According to r2SCAN+rVV10, a polar o-phase (Pca21) ZrO$_2$ (011) film with 10 layers of metal ions and vacuum on both sides (without surface passivation, polar axis along [001]) (remark: not checked against measurements; it may have no barrier to the lower form; only metastable) has an average bond length in cation layer 7 from the positive polar surface of 2.129 Å, an average bond length in cation layer 8 from the positive polar surface of 2.133 Å, an average bond length in cation layer 9 from the positive polar surface of 2.132 Å and an average bond length in cation layer 10 from the positive polar surface of 2.091 Å.